thermal atomic layer deposition of Co on Co(0001) from CoH(PF3)4 and HCOOH, with CoH(PF3)4 dosed first, doses: 10 Pa for 2 s then 100 Pa for 10 s, with 5 s purges / a mean-field microkinetic model on rev-vdW-DF2 (worse than guessing on published processes) (remark: this model missed its lab check; may miss an oxide, with no Hubbard U; unlimited, CVD-like growth from an endless supply of gas, with solid C favoured; not yet steady) / net Co loading per cycle at T = 200 °C: 0.72 atoms/nm²
thermal ALD of CoSi2 with consecutive Co[MeNC(CH3)NMe]2, SiHCl3 and H2 exposures on Co/Si-terminated CoSi2(110), doses: 10 Pa for 2 s then 100 Pa for 10 s then 100 Pa for 10 s, with 5 s purges, Me-amd: N,N'-dimethylacetamidinate / a mean-field microkinetic model on r²SCAN+rVV10//rev-vdW-DF2 (worse than guessing on published processes) (remark: this model missed its lab check; the model has no sink for the precursor's carbon, so any that stays limits growth; the precursor may be bound too weakly, as this method favours another spin; self-limited growth, off the film's composition) / net Co loading per cycle at T = 400 °C: 0.58 atoms/nm² / net Si loading per cycle at T = 400 °C: 0.57 atoms/nm²